DFT results

| compound | space group | case | theory | remark | result |
|---|---|---|---|---|---|
| BaCaCu2Si2 | P-3m1 | - | r2SCAN+SOC | - | density of states within about 0.2 eV of the Fermi energy 0.648 states/eV per atom |
| PdRuSi | F-43m | - | DFT-PBEsol | - | density of states within about 0.2 eV of the Fermi energy 0.682 states/eV per atom; average vF 5.196 10⁵ m/s; G_VRH 68.13 GPa; Young's modulus (Voigt–Reuss–Hill average) 184.8 GPa; elastic modulus C11 389.2 GPa; elastic modulus C12 127.3 GPa |
| ScGd3O | Pm-3m | +2.4% biaxial strain in (001), no Poisson relaxation | DFT (r2SCAN) | not the ground state | density of states within about 0.2 eV of the Fermi energy 0.699 states/eV per atom; spin polarization near EF 22.67 %; max. atomic spin moment ms 7.293 Bohr magnetons; strain-induced change in total energy 10.84 meV per atom; mean in-plane normal stress in the tension-positive convention 3.024 GPa |
| NbHfTiC3 | Imm2 | - | vdW-DF-C09 | - | density of states within about 0.2 eV of the Fermi energy 0.280 states/eV per atom |
| AlPt3 | Pm-3m | +1.6% biaxial strain parallel to (110) | DFT-PBEsol | - | density of states within about 0.2 eV of the Fermi energy 0.674 states/eV per atom; average vF 3.820 10⁵ m/s; strain-induced change in total energy 10.02 meV per atom; mean in-plane normal stress in the tension-positive convention 6.745 GPa |
| body-centered cubic tungsten | - | - | hybrid DFT (HSE06) | - | density of states within about 0.2 eV of the Fermi energy 0.299 states/eV per atom; average vF 9.925 10⁵ m/s |
| B19 PtMo | - | -2.4% biaxial strain in (010), no Poisson relaxation | AM05 | - | density of states within about 0.2 eV of the Fermi energy 0.728 states/eV per atom; average vF 3.697 10⁵ m/s; strain-induced change in total energy 43.48 meV per atom; mean in-plane normal stress in the tension-positive convention -20.72 GPa |
| GaTa2C MAX phase | - | -2.4% biaxial strain parallel to (0001) | hybrid DFT (HSE06) | - | density of states within about 0.2 eV of the Fermi energy 0.282 states/eV per atom; strain-induced change in total energy 19.36 meV per atom; mean in-plane normal stress in the tension-positive convention -9.720 GPa |
| MoCoTi | Imma | - | DFT (r2SCAN) | - | density of states within about 0.2 eV of the Fermi energy 1.216 states/eV per atom |
| Al2GaIr | Cmcm | keeping the CoGaAl2 lattice | r2SCAN+rVV10 | - | density of states within about 0.2 eV of the Fermi energy 0.262 states/eV per atom |
| Au2SbCuIn2 | P-4m2 | - | hybrid DFT (HSE06) | - | density of states within about 0.2 eV of the Fermi energy 0.265 states/eV per atom |
| GaPd2Zr | Fm-3m | - | hybrid DFT (HSE06) | - | density of states within about 0.2 eV of the Fermi energy 0.529 states/eV per atom; average vF 4.746 10⁵ m/s |
| NbTiZnIn | P4mm | on the lattice of HfTiZnIn | DFT (LDA) | - | density of states within about 0.2 eV of the Fermi energy 0.708 states/eV per atom; average vF 3.008 10⁵ m/s |
| Sr2CoIrIn4 | Amm2 | - | DFT (LDA) | - | density of states within about 0.2 eV of the Fermi energy 0.703 states/eV per atom |
| V2TaSn | Cmcm | - | DFT-PBEsol | - | density of states within about 0.2 eV of the Fermi energy 0.843 states/eV per atom |
| Pd2Ta3 | I4/mmm | keeping the V3Pd2 lattice | HSE12s | - | density of states within about 0.2 eV of the Fermi energy 0.477 states/eV per atom |
| NiRhYLa | Amm2 | - | DFT (r2SCAN) | - | density of states within about 0.2 eV of the Fermi energy 0.606 states/eV per atom; average vF 4.220 10⁵ m/s; Drude ħω_p (rms average over x, y and z) 4.018 eV; product of resistivity and electron mean free path, averaged over directions 15.14 10⁻¹⁶ Ω m² |
| In2Pd3Au | Amm2 | - | hybrid DFT (HSE06) | - | density of states within about 0.2 eV of the Fermi energy 0.228 states/eV per atom |
| Co2MoB2 | I4/mmm | keeping the NbCo2B2 lattice | DFT (r2SCAN) | - | density of states within about 0.2 eV of the Fermi energy 0.580 states/eV per atom; Drude ħω_p (rms average over x, y and z) 4.967 eV; bare in-plane plasma frequency ωp,ab 4.103 eV; c-axis Drude plasma frequency 6.352 eV; product of resistivity and electron mean free path, averaged over directions 8.396 10⁻¹⁶ Ω m²; product of resistivity and electron mean free path in the ab plane 11.60 10⁻¹⁶ Ω m² |
| SbTe5 | P2/m | - | OFR2 | - | density of states within about 0.2 eV of the Fermi energy 0.452 states/eV per atom |
| Ta2GeSi3 | Amm2 | - | DFT (r2SCAN) | - | density of states within about 0.2 eV of the Fermi energy 0.265 states/eV per atom; Drude ħω_p (rms average over x, y and z) 5.780 eV; product of resistivity and electron mean free path, averaged over directions 13.14 10⁻¹⁶ Ω m² |
| Mg2PtAg | Fm-3m | - | WC+SOC | - | density of states within about 0.2 eV of the Fermi energy 0.318 states/eV per atom; average vF 10.06 10⁵ m/s |
| MgCuP | P-62m | - | r2SCAN+rVV10 | - | density of states within about 0.2 eV of the Fermi energy 0.014 states/eV per atom |
| CrMoN | P4/nmm | - | DFT-PBEsol | - | density of states within about 0.2 eV of the Fermi energy 0.534 states/eV per atom; G_VRH 150.8 GPa; Young's modulus (Voigt–Reuss–Hill average) 391.6 GPa; elastic modulus C11 556.9 GPa; elastic modulus C12 307.4 GPa; elastic modulus C13 159.9 GPa |